First-principles data

Calculations on oxidation by aqueous peracetic acid (PAA) of the Si-H bond in silicon modeled as a Si(SiH$_{3}$)F$_{2}$-H cluster (with 3 extra water molecules treated explicitly, 1 mol L⁻¹ etchant, oxidation via a multistep mechanism) with ωB97M-V/C-PCM//B3LYP-D4 (remark: this method missed its lab check) yield a ΔG‡(25 °C, largest rise from reactants or any earlier minimum) of 85.7 kJ mol⁻¹ and a decadic logarithm of the Eyring–Polanyi rate per bond in s⁻¹ at 25 °C with etchant at 1 mol dm⁻³ of -2.2.
With ωB97M-V/SMD//B3LYP-D4, we obtain for the aqueous cleavage of the Si-H bond of Si(OH)2F-H by HF (3 further explicit waters, etchant at 1 mol/L, an alternative to the lowest path found, associative path) (remark: this method missed its lab check) a ΔG‡(25 °C, largest rise from reactants or any earlier minimum) of 73.7 kJ mol⁻¹.
With LC-ωPBE-D3(BJ)/SMD//B3LYP-D4, we obtain for the aqueous cleavage of the Si-O bond of SiH(SiH3)2-OH (a cluster model of silicon) by H3PO4 (3 further explicit waters, etchant at 1 mol/L, direct path with no adduct) (remark: this method missed its lab check) a ΔG‡(25 °C, largest rise from reactants or any earlier minimum) of 54.0 kJ mol⁻¹ and a decadic logarithm of the Eyring–Polanyi rate per bond in s⁻¹ at 25 °C with etchant at 1 mol dm⁻³ of 3.3.
Calculations on the aqueous cleavage of the Si-O bond of Si(OH)F2-OSi(OH)3 (a cluster model of SiO2) by F⁻ (3 further explicit waters, etchant at 1 mol/L, associative path) with r2SCAN-D4/SMD//B3LYP-D4 (remark: this method missed its lab check) yield a ΔG‡(25 °C, largest rise from reactants or any earlier minimum) of 59.8 kJ mol⁻¹ and a decadic logarithm of the Eyring–Polanyi rate per bond in s⁻¹ at 25 °C with etchant at 1 mol dm⁻³ of 2.3.
With r2SCAN-D4/SMD//B3LYP-D4, we obtain for Si–Si bond scission in SiH$_{2}$(OH)-Si(SiH$_{3}$)$_{2}$GeH$_{3}$ (SiGe cluster model) by aqueous F⁻ (explicit solvation by 3 further H2O, 1 mol dm⁻³ etchant, by an associative mechanism) (remark: this method missed its lab check) a ΔG‡(25 °C, largest rise from reactants or any earlier minimum) of 33.5 kJ mol⁻¹ and a decadic logarithm of the Eyring–Polanyi rate per bond in s⁻¹ at 25 °C with etchant at 1 mol dm⁻³ of 6.9.
Calculations on hydrolytic Si–Br bond cleavage by aqueous acid (H$_{3}$O⁺) in the Si(SiH$_{3}$)$_{3}$–Br cluster model of halogen-etched Si (explicit solvation by 3 further H2O, 1 mol dm⁻³ etchant, by an associative mechanism) with DLPNO-CCSD(T)/CBS//B3LYP-D4 plus ωB97M-V/SMD solvation (remark: this method missed its lab check; rough, as its top isn't a saddle; probably too high, as the hydronium must stay beside the bond) yield a ΔG‡(25 °C, largest rise from reactants or any earlier minimum) of 102.4 kJ mol⁻¹ and a decadic logarithm of the Eyring–Polanyi rate per bond in s⁻¹ at 25 °C with etchant at 1 mol dm⁻³ of -5.1.
With LC-ωPBE-D3(BJ)/SMD//B3LYP-D4, we obtain for Ge-H hydrolysis of GeH(GeH$_{3}$)$_{2}$-H by H2O (Ge cluster model, aqueous) (1 further explicit water, in pure water, direct path with no adduct) (remark: this method missed its lab check; ωB97M-V's barriers for Ge and SiGe are far above those from measured etch rates) a ΔG‡(25 °C, largest rise from reactants or any earlier minimum) of 220.4 kJ mol⁻¹ and a log10 of the Eyring rate constant per bond (s⁻¹) in pure water at 25 °C of -25.8.
With DLPNO-CCSD(T)/CBS//B3LYP-D4 plus ωB97M-V/SMD solvation, we obtain for the aqueous cleavage of the Si-O bond of Si(OSiH3)(OH)F-OSiH3 (a cluster model of SiO2) by OH⁻ (3 further explicit waters, etchant at 1 mol/L, associative path) (remark: this method missed its lab check) a ΔG‡(25 °C, largest rise from reactants or any earlier minimum) of 68.4 kJ mol⁻¹ and a decadic logarithm of the Eyring–Polanyi rate per bond in s⁻¹ at 25 °C with etchant at 1 mol dm⁻³ of 0.8.
With r2SCAN-D4/SMD//B3LYP-D4, we obtain for the aqueous cleavage of the Sn-O bond of Sn(CH3)(OH)2-OSn(OH)2CH3 (a cluster model of a tin-oxo resist) by water (hydrolyzed in pure water, 3 more waters included explicitly) (remark: this method missed its lab check; the metal has fewer neighbors than in many solids, so may react far more easily than its film; the metal may hold too few waters; ωB97M-V's barriers on metals are below measured ones; forms with a further bridge, which can be much lower, were left out) a ΔG‡(25 °C, largest rise from reactants or any earlier minimum) of 15.2 kJ mol⁻¹ and a log10 of the Eyring rate constant per bond (s⁻¹) in pure water at 25 °C of 10.1.
With PBE0-D3(BJ)/SMD//B3LYP-D4, we obtain for the aqueous cleavage of the Si-N bond of Si(SiH3)(NH2)2-NHSiH3 (a cluster model of silicon-rich nitride) by HF with H3O⁺ (3 additional explicit water molecules, 1 M preassociated etchant, alternative associative pathway, not the lowest path found) (remark: this method missed its lab check; ωB97M-V's Si-N barriers are far below those from measured etch rates) a ΔG‡(25 °C, largest rise from reactants or any earlier minimum) of 42.6 kJ mol⁻¹.
Calculations on nucleophilic cleavage of the Si–Cl bond in SiH(SiH$_{3}$)$_{2}$–Cl (a cluster model for Si following a halogen etch) by the F⁻ anion in aqueous media (3 additional explicit water molecules, 1 M etchant, associative pathway, not the lowest path found) with PBE0-D3(BJ)/SMD//B3LYP-D4 (remark: this method missed its lab check; rough, as a constrained structure stands in for a saddle) yield a ΔG‡(25 °C, largest rise from reactants or any earlier minimum) of 38.8 kJ mol⁻¹.
With ωB97M-V/SMD//B3LYP-D4, we obtain for the aqueous cleavage of the Zn-O bond of Zn(OH)(H2O)2-OZn(OH)(H2O)2 (a cluster model of an oxide of In, Ga, Zn or Sn, such as IGZO or ITO) by two HF (pathway with the new ligand coordinating to the metal first, 3 additional explicit waters, preformed etchant complex at 1 mol/L) (remark: this method missed its lab check; the metal has fewer neighbors than in many solids, so may react far more easily than its film; the metal may hold too few waters; ωB97M-V's barriers on metals are below measured ones; forms with a further bridge, which can be much lower, were left out) an activation free energy at 25 °C (largest rise from the reactants or any earlier minimum, on or off the pathway) of 32.7 kJ mol⁻¹ and a log10 of the reaction rate per bond in 1/s from the Eyring equation at 25 °C with the preassociated etchant complex at 1 M of 7.1.
Calculations on the cleavage of the Si–O bond by HF in water for the Si(OSiH$_{3}$)(OH)$_{2}$-OSiH$_{3}$ cluster model of SiO$_{2}$ (1 further explicit water, etchant at 1 mol/L, associative path) with ωB97M-V/C-PCM//B3LYP-D4 (remark: this method missed its lab check) yield a ΔG‡(25 °C, largest rise from reactants or any earlier minimum) of 85.6 kJ mol⁻¹ and a decadic logarithm of the Eyring–Polanyi rate per bond in s⁻¹ at 25 °C with etchant at 1 mol dm⁻³ of -2.2.
With ωB97M-V/SMD//B3LYP-D4, we obtain for SiO$_{2}$ etching by aqueous OH⁻ plus N(CH$_{3}$)$_{4}$⁺ (cluster SiF$_{3}$-OSiH$_{3}$, Si-O bond broken) (3 additional explicit water molecules, 1 M preassociated etchant, alternative associative pathway, not the lowest path found) (remark: this method missed its lab check; rough, as a constrained structure stands in for a saddle) a ΔG‡(25 °C, largest rise from reactants or any earlier minimum) of 80.2 kJ mol⁻¹.
With DLPNO-CCSD(T)/CBS//B3LYP-D4 plus ωB97M-V/SMD solvation, we obtain for the aqueous cleavage of the Si-N bond of Si(OH)3-NH2 (a cluster model of silicon nitride) by F⁻ (2 further explicit waters, etchant at 1 mol/L, associative path) (remark: this method missed its lab check; ωB97M-V's Si-N barriers are far below those from measured etch rates) a ΔG‡(25 °C, largest rise from reactants or any earlier minimum) of 37.2 kJ mol⁻¹ and a decadic logarithm of the Eyring–Polanyi rate per bond in s⁻¹ at 25 °C with etchant at 1 mol dm⁻³ of 6.3.
With ωB97M-V/C-PCM//B3LYP-D4, we obtain for the aqueous cleavage of the Ge-O bond of GeH2(GeH3)-OH (a cluster model of germanium) by F⁻ (explicit solvation by 3 further H2O, 1 mol dm⁻³ etchant, by an associative mechanism) (remark: this method missed its lab check; rough, as its top isn't a saddle) a ΔG‡(25 °C, largest rise from reactants or any earlier minimum) of 83.6 kJ mol⁻¹ and a decadic logarithm of the Eyring–Polanyi rate per bond in s⁻¹ at 25 °C with etchant at 1 mol dm⁻³ of -1.8.
With r2SCAN-D4/SMD//B3LYP-D4, we obtain for the aqueous Si(NH$_{2}$)$_{2}$(OH)-OSiH$_{3}$ + HF reaction (Si–O cleavage, silicon oxynitride cluster model) (explicit solvation by 3 further H2O, 1 mol dm⁻³ etchant, by an associative mechanism) (remark: this method missed its lab check; probably overstates the barrier, as another protonated group would leave first) a ΔG‡(25 °C, largest rise from reactants or any earlier minimum) of 64.1 kJ mol⁻¹ and a decadic logarithm of the Eyring–Polanyi rate per bond in s⁻¹ at 25 °C with etchant at 1 mol dm⁻³ of 1.6.
Calculations on the aqueous cleavage of the B-O bond of [B(OH)3-OSiH3]⁻ (a cluster model of borosilicate glass) by water (helped by H3PO4) (3 additional explicit water molecules, 1 M etchant, dissociative pathway) with PBE0-D3(BJ)/SMD//B3LYP-D4 (remark: this method missed its lab check) yield a ΔG‡(25 °C, largest rise from reactants or any earlier minimum) of 47.1 kJ mol⁻¹ and a decadic logarithm of the Eyring–Polanyi rate per bond in s⁻¹ at 25 °C with etchant at 1 mol dm⁻³ of 4.5.
With LC-ωPBE-D3(BJ)/SMD//B3LYP-D4, we obtain for the aqueous cleavage of the Si-Cl bond of Si(SiH3)3-Cl (a cluster model of silicon after a halogen's etch) by water (helped by F⁻) (3 extra explicit H2O, [etchant] = 1 M, direct route, no adduct) (remark: this method missed its lab check; rough, as its top isn't a saddle) an activation free energy at 25 °C (largest rise from the reactants or any earlier minimum, on or off the pathway) of 54.6 kJ mol⁻¹ and a decadic logarithm of the Eyring–Polanyi rate per bond in s⁻¹ at 25 °C with etchant at 1 mol dm⁻³ of 3.2.
With PBE0-D3(BJ)/SMD//B3LYP-D4, we obtain for Si-N bond breaking by HF(aq) plus H$_{3}$O⁺(aq) in SiCN modeled as a Si(OH)$_{3}$-N(CH$_{3}$)$_{2}$ cluster (3 additional explicit water molecules, 1 M preassociated etchant, associative pathway) (remark: this method missed its lab check; ωB97M-V's Si-N barriers are far below those from measured etch rates) a ΔG‡(25 °C, largest rise from reactants or any earlier minimum) of 32.6 kJ mol⁻¹ and a log10 of the reaction rate per bond in 1/s from the Eyring equation at 25 °C with the preassociated etchant complex at 1 M of 7.1.
Calculations on the aqueous cleavage of the Ga-As bond of Ga(OH)2(H2O)-AsH2 (a cluster model of GaAs) by OH⁻ (no further explicit waters, etchant at 1 mol/L, hydrolysis) with ωB97M-V/C-PCM//B3LYP-D4 (remark: this method missed its lab check; the metal has fewer neighbors than in many solids, so may react far more easily than its film; the metal may hold too few waters; with so few waters the separated reactants lie too high, so the etchant seems too reactive; ωB97M-V's barriers on metals are below measured ones) yield a ΔG‡(25 °C, largest rise from reactants or any earlier minimum) of 89.3 kJ mol⁻¹ and a decadic logarithm of the Eyring–Polanyi rate per bond in s⁻¹ at 25 °C with etchant at 1 mol dm⁻³ of -2.8.
Calculations on Si–O bond cleavage in SiF$_{3}$-OSiH$_{3}$ (a cluster model of SiO$_{2}$) by aqueous F⁻ in the presence of NH$_{4}$⁺ (3 additional explicit water molecules, 1 M preassociated etchant, associative pathway) with PBE0-D3(BJ)/SMD//B3LYP-D4 (remark: this method missed its lab check) yield a ΔG‡(25 °C, largest rise from reactants or any earlier minimum) of 34.9 kJ mol⁻¹ and a log10 of the reaction rate per bond in 1/s from the Eyring equation at 25 °C with the preassociated etchant complex at 1 M of 6.7.
Calculations on the aqueous cleavage of the Si-N bond of Si(NH2)-NH at a corner of the cage Si4(NH)6, whose other corners bear H (a cluster model of silicon nitride) by water (+3 explicit H2O, pure H2O, associative) with ωB97M-V/C-PCM//B3LYP-D4 (remark: this method missed its lab check; ωB97M-V's Si-N barriers are far below those from measured etch rates) yield a ΔG‡(25 °C, largest rise from reactants or any earlier minimum) of 86.9 kJ mol⁻¹ and a log10 of the Eyring rate constant per bond (s⁻¹) in pure water at 25 °C of -2.4.
Calculations on the aqueous cleavage of the Si-F bond of Si(OSiH3)(OH)2-F (a cluster model of fluorinated SiO2) by OH⁻ (3 further explicit waters, etchant at 1 mol/L, associative path) with r2SCAN-D4/SMD//B3LYP-D4 (remark: this method missed its lab check) yield a ΔG‡(25 °C, largest rise from reactants or any earlier minimum) of 47.9 kJ mol⁻¹ and a decadic logarithm of the Eyring–Polanyi rate per bond in s⁻¹ at 25 °C with etchant at 1 mol dm⁻³ of 4.4.
With PBE0-D3(BJ)/SMD//B3LYP-D4, we obtain for the aqueous cleavage of the Si-Si bond of SiH2(SiH3)-SiH3 (a cluster model of silicon) by water (3 further explicit waters, in pure water, an alternative to the lowest path found, direct path with no adduct) (remark: this method missed its lab check) a ΔG‡(25 °C, largest rise from reactants or any earlier minimum) of 137.6 kJ mol⁻¹.
Calculations on the aqueous cleavage of the Si-N bond of Si(CH3)(OH)2-NHSiH3 (a cluster model of SiCN) by F⁻ (3 further explicit waters, etchant at 1 mol/L, associative path) with ωB97M-V/SMD//B3LYP-D4 (remark: this method missed its lab check; ωB97M-V's Si-N barriers are far below those from measured etch rates) yield a ΔG‡(25 °C, largest rise from reactants or any earlier minimum) of 78.2 kJ mol⁻¹, a decadic logarithm of the Eyring–Polanyi rate per bond in s⁻¹ at 25 °C with etchant at 1 mol dm⁻³ of -0.9 and an Eyring log(k$_{2}$/M⁻¹ s⁻¹) per bond at 25 °C and infinite dilution of -0.9.
With DLPNO-CCSD(T)/CBS//B3LYP-D4 plus ωB97M-V/SMD solvation, we obtain for the breaking of the Si-O bond in a cluster model of SiO$_{2}$, Si(OH)F$_{2}$-OSiH$_{3}$, on reaction with NH$_{2}$O⁻ in the aqueous phase (3 additional explicit water molecules, 1 M etchant, associative pathway, not the lowest path found) (remark: this method missed its lab check) a ΔG‡(25 °C, largest rise from reactants or any earlier minimum) of 96.2 kJ mol⁻¹.
With ωB97M-V/SMD//B3LYP-D4, we obtain for the B(OH)$_{2}$-OSi(OH)$_{3}$ + H$_{2}$PO$_{4}$⁻ reaction in water (B–O cleavage, borosilicate glass cluster model) (explicit solvation by 3 further H2O, 1 mol dm⁻³ etchant, by an associative mechanism) (remark: this method missed its lab check) a ΔG‡(25 °C, largest rise from reactants or any earlier minimum) of 37.0 kJ mol⁻¹, a decadic logarithm of the Eyring–Polanyi rate per bond in s⁻¹ at 25 °C with etchant at 1 mol dm⁻³ of 6.3 and an Eyring log(k$_{2}$/M⁻¹ s⁻¹) per bond at 25 °C and infinite dilution of 6.9.
Calculations on Sc-O bond breaking by F⁻(aq) in Sc$_{2}$O$_{3}$ modeled as a Sc(OH)F(H$_{2}$O)-OSc(OH)$_{2}$(H$_{2}$O) cluster (3 added explicit waters, c(etchant) = 1 mol/L, via initial addition of the new group to the metal) with ωB97M-V/C-PCM//B3LYP-D4 (remark: this method missed its lab check; the metal has fewer neighbors than in many solids, so may react far more easily than its film; the metal may hold too few waters; ωB97M-V's barriers on metals are below measured ones; forms with a further bridge, which can be much lower, were left out) yield a ΔG‡(25 °C, largest rise from reactants or any earlier minimum) of 64.1 kJ mol⁻¹ and a decadic logarithm of the Eyring–Polanyi rate per bond in s⁻¹ at 25 °C with etchant at 1 mol dm⁻³ of 1.6.
Calculations on the wet-etch step in which aqueous NH$_{2}$OH, reacting through its O, breaks the Ta-O bond of TaO(OH)$_{2}$-OTaO(OH)$_{2}$ (cluster model for Ta$_{2}$O$_{5}$) (pathway other than the lowest located, new ligand first coordinates at the metal center, 3 additional waters treated explicitly, 1 molar etchant) with r2SCAN-D4/SMD//B3LYP-D4 (remark: this method missed its lab check; the metal has fewer neighbors than in many solids, so may react far more easily than its film; the metal may hold too few waters; ωB97M-V's barriers on metals are below measured ones; forms with a further bridge, which can be much lower, were left out) yield a ΔG‡(25 °C, largest rise from reactants or any earlier minimum) of 54.1 kJ mol⁻¹.
With ωB97M-V/SMD//B3LYP-D4, we obtain for H$_{3}$PO$_{4}$-induced Si–O scission in the SiH$_{2}$(SiH$_{3}$)-OH cluster model of silicon under aqueous conditions (explicit solvation by 3 further H2O, 1 mol dm⁻³ etchant, by an associative mechanism) (remark: this method missed its lab check) a ΔG‡(25 °C, largest rise from reactants or any earlier minimum) of 52.8 kJ mol⁻¹, a decadic logarithm of the Eyring–Polanyi rate per bond in s⁻¹ at 25 °C with etchant at 1 mol dm⁻³ of 3.5 and an Eyring log(k$_{2}$/M⁻¹ s⁻¹) per bond at 25 °C and infinite dilution of 3.5.
Calculations on the aqueous-phase reaction of HF with Si(SiH$_{3}$)$_{2}$(OH)-SiH$_{3}$ (Si cluster model) that breaks the Si-Si bond (explicit solvation by 2 further H2O, 1 mol dm⁻³ etchant, by an associative mechanism) with ωB97M-V/C-PCM//B3LYP-D4 (remark: this method missed its lab check) yield a ΔG‡(25 °C, largest rise from reactants or any earlier minimum) of 120.6 kJ mol⁻¹ and a decadic logarithm of the Eyring–Polanyi rate per bond in s⁻¹ at 25 °C with etchant at 1 mol dm⁻³ of -8.3.